MnIrS4 [#14] / DFT (LDA) (remark: doubtful) / electronic density of states near the Fermi level (within about 0.4 eV): 0.167 states/eV per atom
Ti12BCSi4 [#189], (0001) biaxial strain, ε = +1.6% / PBE+rVV10L / electronic density of states near the Fermi level (within about 0.4 eV): 0.640 states/eV per atom
W3HfSe6Te2 [P-6m2] / DFT-r2SCAN / electronic density of states near the Fermi level (within about 0.4 eV): 0.164 states/eV per atom
Co3Fe13 [#123], (001) biaxial strain, ε = -3% / DFT-PBE (remark: doubtful) / electronic density of states near the Fermi level (within about 0.4 eV): 0.683 states/eV per atom
ordered LaNi4Al0.5Ga0.5 [#187], shear strain of +4.5% between the [1-100] and [0001] directions / DFT-PBE / electronic density of states near the Fermi level (within about 0.4 eV): 0.673 states/eV per atom
ordered Sn0.75Si1.25GeC [#156], pressure: 10 GPa / DFT (LDA) / electronic density of states near the Fermi level (within about 0.4 eV): 0.210 states/eV per atom
WMoO5 [#38] / DFT-r2SCAN / electronic density of states near the Fermi level (within about 0.4 eV): 0.307 states/eV per atom
AlAuSb4O12 [#10], (010) biaxial strain, ε = -0.8% / DFT-PBE (remark: doubtful) / electronic density of states near the Fermi level (within about 0.4 eV): 0.101 states/eV per atom
Mo2CrN3 [R-3] / DFT-PBE / electronic density of states near the Fermi level (within about 0.4 eV): 0.554 states/eV per atom / spin polarization ratio near the Fermi energy: 9.53 % / maximum local spin moment: 0.892 Bohr magnetons
In2Mg5 [#12] / DFT-PBEsol / electronic density of states near the Fermi level (within about 0.4 eV): 0.361 states/eV per atom
TlAlPt4P3I3 [#156], -4.5% strain along [0001], no Poisson relaxation / DFT-PBE / electronic density of states near the Fermi level (within about 0.4 eV): 0.408 states/eV per atom
Td-WTe2 / r2SCAN+rVV10 / electronic density of states near the Fermi level (within about 0.4 eV): 0.249 states/eV per atom